The (130) surface of CaRh3Si2 (space group Imma) was studied in DFT-r2SCAN, where its E<sub>surf</sub> equals 1.83 J m⁻².

the TeClF<sub>5</sub> (1-10) surface (space group P1) was studied in r2SCAN+rVV10, where its E<sub>surf</sub> equals 0.11 J m⁻².

The (10-10) surface of TlInSe2 (space group P63/mmc) was studied in r2SCAN+rVV10, where its E<sub>surf</sub> equals 0.47 J m⁻².

Within DFT-r2SCAN, the Sc<sub>7</sub>Pd<sub>39</sub>BeSn<sub>8</sub>Si (101) surface (space group Imm2) is found to have an E<sub>surf</sub> of 1.47 J m⁻².